Calculated properties

Hf3PdCoAgAl3 [P-6], on the lattice of Hf3PdCoCuAl3 | LDA | DOS near EF (about ±0.2 eV) 0.398 states/eV per atom
RhZn7 [No. 225], on the lattice of RhPd7 | HSE06 (remark: doubtful) | DOS near EF (about ±0.2 eV) 0.294 states/eV per atom
BaMgAgGa [R3m], +2.4% uniaxial strain along [0001] | N12 | DOS near EF (about ±0.2 eV) 0.721 states/eV per atom | avg. Fermi velocity vF 3.605 10⁵ m/s | stress along the uniaxial loading direction (positive for tension) 0.951 GPa
A15 GeV3 [No. 223] | LDA | DOS near EF (about ±0.2 eV) 1.582 states/eV per atom
Al3InN2P2 [No. 35], on the lattice of InAl3N2As2 | r²SCAN (remark: doubtful: it relaxed to a cell whose proportions differ from the given one's by over 8%) | DOS near EF (about ±0.2 eV) 0.098 states/eV per atom
rutile O2Ta | LDA | DOS near EF (about ±0.2 eV) 0.387 states/eV per atom
Co5NiPd4 [No. 156] | r²SCAN | DOS near EF (about ±0.2 eV) 0.822 states/eV per atom | spin polarization near EF -69.58 % | largest on-site spin moment 2.212 μB
MoSe4Sn [No. 10] | rev-vdW-DF2 | DOS near EF (about ±0.2 eV) 0.572 states/eV per atom